First-principles data

compound	space group	case	theory	remark	energy of formation [eV]
AlInS₃	P6₃/mmc	neutral indium vacancy (VIn), 30-atom supercell, referenced to the pure elements	LDA	doubtful: it includes the strain energy of another functional's geometry	5.03
Ag₁₂AuSn₆	R3̄	neutral interstitial oxygen atom (Oᵢ), 38-atom supercell, referenced to the pure elements	BEEF-vdW	doubtful: it includes the strain energy of another functional's geometry	0.33